Computed values

- MoTa3Co7Cu (P3m1): r2SCAN (remark: doubtful: it includes the strain energy of another functional's geometry) E_f 0.0 eV per atom
- Hf3ZrRu4 (Fmmm): PET-OMAD-S (machine-learned potential) E_f -0.7 eV per atom